First-principles data

pristine W(110), N atom (bonded to 2 C and Si, and to W of the surface) of intact adsorbed SiMe3(NMe2), adsorbate coverage of 0.88 per nm²; r2SCAN ΔSCF on r2SCAN+rVV10 geometries (remark: its lab check passed, but had no case like this); nitrogen 1s electron binding energy below the Fermi level after calibration against a single experimental peak: 399.62 eV
Si(100)-p(2×2) (clean, buckled dimers), N atom (bonded to 2 H and C, and to Si of the surface) of intact adsorbed MeNH2, adsorbate coverage of 0.85 per nm²; HSE06 ΔSCF on r2SCAN+rVV10 geometries; N 1s binding energy (referenced to the vacuum level of the adsorbate-free surface, calibrated to one measured line): 406.63 eV
amorphous Al2O3 with 7.2 OH per nm², N atom (bonded to H and 2 C) of intact adsorbed imidazole, coverage 0.90 per nm²; PBEsol ΔSCF on r2SCAN+rVV10 geometries (remark: one small patch, and a learned potential made the glass; the surface is metastable, as it has a lower form); N 1s binding energy (referenced to the vacuum level of the adsorbate-free surface, calibrated to one measured line): 407.38 eV
pristine Mo(110), N atom (in C2H6N; bonded to 2 C, and to 2 Mo of the surface; one of 2 alike) of reacted Sn(NMe2)4 (split into C4H12N2Sn (on Mo) and 2 × C2H6N (on Mo)), adsorbate coverage of 0.89 per nm²; r2SCAN ΔSCF on r2SCAN+rVV10 geometries (remark: its lab check passed, but had no case like this; other products may be lower); nitrogen 1s electron binding energy below the Fermi level after calibration against a single experimental peak: 398.39 eV
all-amorphous HfO2-on-InGaZn4O7 stack, added N atom (bonded to 1 N at 1.51 Å, 2 Zn at 1.97 to 1.98 Å and 1 Hf at 2.16 Å; 1.1 Å into the amorphous InGaZn4O7 from the interface) at an O vacancy with 2 N in place of 2 O beside it (charge +2; 0.8 Å into the amorphous InGaZn4O7 from the interface) in a stack; PBEsol ΔSCF on HSE06 geometries (remark: atoms' shifts narrowly missed their lab check; one small model of the interface; includes a wider rearrangement of the stack; atoms move off their sites); N 1s core level to amorphous InGaZn4O7 VBM energy separation (calibrated to one measured peak): 396.44 eV
bare amorphous InGaZnO4, N atom (bonded to 2 C and Hf, and to Zn of the surface) of intact adsorbed Hf(NMe2)4, coverage 0.86 per nm²; PBEsol ΔSCF on r2SCAN+rVV10 geometries (remark: its lab check passed, but had no case like this; one small patch, and a learned potential made the glass; partly dissociated, with a bond stretched by over 18%); N 1s binding energy (referenced to the vacuum level of the adsorbate-free surface, calibrated to one measured line): 404.48 eV
4H-SiC(0001), with one OH on each top Si atom, N atom (in C8H26N4Zr; bonded to 2 C and Zr; one of 2 alike) of reacted Zr(NMe2)4 (turned into C8H26N4Zr (with H2 from the slab, on O)), coverage 1.02 per nm²; HSE06 ΔSCF on r2SCAN+rVV10 geometries (remark: its lab check passed, but had no case like this; an idealized termination; other products may be lower); N 1s binding energy (referenced to the vacuum level of the adsorbate-free surface, calibrated to one measured line): 402.51 eV
amorphous Si3N4 with 4.3 NH2 and 4.3 NH per nm², surface N atom (bonded to H and Si, and to C of the adsorbate; 0.5 Å below the adsorbate-free surface's top heavy atom) beside reacted 3-hexyne (inserted into a surface Si-N bond), coverage 0.86 per nm²; r2SCAN ΔSCF on r2SCAN+rVV10 geometries (remark: its lab check passed, but had no case like this; one small patch, and a learned potential made the glass; the surface is metastable, as it has a lower form; other products may be lower); N 1s binding energy (referenced to the vacuum level of the adsorbate-free surface, calibrated to one measured line): 402.15 eV; EB(N 1s) − EB(substrate N 1s): 1.13 eV; N 1s initial-state shift vs. the substrate line: 0.80 eV; final-state (screening) contribution to the N 1s binding energy shift from the substrate line: 0.33 eV